Q: What does PBEsol on r2SCAN+rVV10 geometries give for a free-standing (101) film of 10 cation layers cut from tetragonal (P42/nmc) ZrO2 (indexed on a 3.6 × 3.6 × 5.2 Å cell, bare) (remark: not checked against measurements)?
A: The surface energy (mean of both faces) is 1.19 J/m2, the energy relative to the bulk monoclinic (P21/c) phase is 248.1 meV per cation, the energy of the crystal that it was cut from relative to the bulk monoclinic (P21/c) phase is 78.7 meV per cation and the magnitude of the difference between its faces' vacuum levels is 0.00 eV.

Q: What does PBEsol on r2SCAN+rVV10 geometries give for a free-standing HfO₂ slab (parent phase: monoclinic P21/c, orientation: (001), cation layers: 4) (26 Å² surface cell, 2 H₂O added to each of the top and bottom faces) (remark: the same calculation in r2SCAN+rVV10 missed its lab check)?
A: The surface energy (mean of both faces, relative to the crystal and free H2O at 0 K) is -0.14 J/m2 and the energy change from the bare film (per H2O taken up, negative if favorable) is -1.495 eV.

Q: What does HSE06 on r2SCAN+rVV10 geometries give for a substrate-free Hf₀.₅Zr₀.₅O₂ film with a thickness of 6 cation layers, cut parallel to the (010) plane of the polar Pca21 crystal (polar c axis, layer-by-layer Hf/Zr ordering, 2 adsorbed H₂O per face per 27 Å² surface unit cell) (remark: the same calculation in r2SCAN+rVV10 missed its lab check)?
A: The surface energy (mean of both faces, relative to the crystal and free H2O at 0 K) is -0.03 J/m2 and the energy change from the bare film (per H2O taken up, negative if favorable) is -1.539 eV.